DFT results

formula & space group & case & functional & remark & result & experimental value \\
\hline
rhombohedral Ni$_{6}$Zn$_{8}$Ga(10$\bar{1}$1) slab & No. 148 & 11.1 Å thick film & HSE12s & - & vacuum work function 4.18 eV & - \\
Cr2Rh & Fd-3m & V substituting for Cr, 1 in 16 & BLYP & - & D(E) averaged from about 0.4 eV below to about 0.4 eV above E$_{F}$ 0.894 states/eV per atom & - \\
MgGeP2 & I-42d & Rh substituting for Mg, 12.5% Rh & HSE06 & - & calculated widest band gap in the vicinity of the Fermi level 0.397 eV; calculated E$_{gap}$ (HOMO-LUMO) 0.000 eV & undoped MgGeP2 (sphalerite, F-43m): band gap 2.0 eV \\
ScZn2BiO6 & R3 & Cu substituting for Zn (site 2 of 2), 1 in 8 & vdW-DF-cx & doubtful: it includes the strain energy of another functional's geometry & substitution energy E$_{sub}$ 2.61 eV & - \\
orthorhombic YbPdZn(001) slab & No. 62 & 3.9 Å thick film & N12 & doubtful: the k-mesh, or the interpolation on it, may be too coarse & vacuum work function 2.75 eV & - \\
NbSe2Br2 & C2/m & Te substituting for Se (site 1 of 2), 1 in 20 & r2SCAN+D3(BJ) & - & substitution energy E$_{sub}$ 0.51 eV & - \\
BaAlGe & P63/mmc & neutral Ge vacancy, 48-atom cell, from the pure elements & PBEsol & - & defect formation enthalpy ΔH$_{f}$ 2.43 eV & - \\
monoclinic Zr$_{2}$TiGeO$_{8}$ & No. 3 & aluminum substitutional on germanium, 1-in-4 replacement & TASK & - & total spin moment per cell 1 μB; largest single-site spin moment (m$_{max}$) 0.400 μB & - \\
monoclinic HfTiS$_{2}$Se$_{2}$ & No. 6 & sheet, 1 layer thick & HSE06+D3 & - & conduction band minimum below the vacuum level 5.18 eV & - \\
monoclinic SnPbGe$_{10}$S$_{2}$Se$_{10}$ & No. 8 & - & SCAN+rVV10 & - & cell volume per atom 23.2 Å³/atom & - \\
In2ZrSe3 & P21/m & sheet, 2 layers & HSE06 & - & conduction band minimum below the vacuum level 3.83 eV & - \\
rhombohedral LaFAt$_{2}$ & No. 160 & - & r2SCAN+rVV10+SOC & - & conduction-band effective mass 0.93 m0 & - \\
RbMgMnCl6 & C2 & (100) surface, 9.8 Å film & r2SCAN+rVV10 & - & conduction band minimum below the vacuum level 6.37 eV & - \\
tetragonal Sr$_{2}$Ag$_{2}$In(101) slab & No. 127 & 9.4 Å thick film & LDA & - & vacuum work function 2.09 eV & - \\
triclinic La$_{2}$Ti$_{13}$Se$_{12}$ & No. 1 & closely spaced impurity pair & r²SCAN & - & shortest La···La pair distance d$_{min}$ 3.059 Å & - \\
Al3PAsSb & C2221 & - & PBEsol & - & longitudinal acoustic velocity (polycrystalline average) 5.760 km/s; polycrystalline shear wave velocity 3.219 km/s; θ$_{D}$^el 370.3 K & - \\
orthorhombic La$_{2}$GaAl$_{5}$ & No. 38 & - & PBEsol & doubtful & D(E) averaged from about 0.2 eV below to about 0.2 eV above E$_{F}$ 0.309 states/eV per atom & - \\
MnPtCuAl & - & (110) film, thickness ≈ 11 Å & vdW-DF-cx & - & vacuum work function 4.55 eV & - \\
hexagonal MoAl$_{5}$ & No. 182 & manganese substitutional on molybdenum, 1-in-6 replacement & r²SCAN & - & D(E) averaged from about 0.4 eV below to about 0.4 eV above E$_{F}$ 0.208 states/eV per atom & - \\
tetragonal YCo$_{2}$P$_{2}$(100) slab & No. 129 & 3.9 Å thick film & PBEsol & doubtful & magnetic moment per atom 0.12 μ_B/atom & - \\
trigonal GdYPd$_{6}$In & No. 156 & - & MACE-MPA-0 (machine-learned potential) & - & polycrystalline shear wave velocity 1.451 km/s; θ$_{D}$^el 182.2 K & - \\
monoclinic CuCdAlS$_{3}$ & No. 8 & - & HISS & doubtful & hole effective mass (harmonic mean over directions) 0.942 m0 & - \\
cubic RhNiZn$_{2}$(110) slab & No. 225 & 6.2 Å thick film & vdW-DF3-opt2 & - & surface energy γ 1.86 J/m^2 & - \\
Y6NiGe2 & P-62m & - & r²SCAN & - & cell volume per atom 25.1 Å³/atom & - \\